First-principles data

Ra2AmWO6 (Fm-3m) was studied in r²SCAN+U, where its quadrupole coupling size (O) equals 0.324 MHz and its highest NQR line (O) equals 0.097 MHz.
Within DFT (r2SCAN), Ca2Ga2SiO6(OH)2 (I-42m) is found to have a field gradient Vzz (Ca) of -1.73 ×10²¹ V/m², a field gradient's asymmetry (Ca) of 0.66, a quadrupole coupling size (Ca) of 1.71 MHz, a highest NQR line (Ca) of 0.349 MHz, a field gradient Vzz (Ga) of -3.73 ×10²¹ V/m² and a field gradient's asymmetry (Ga) of 0.70.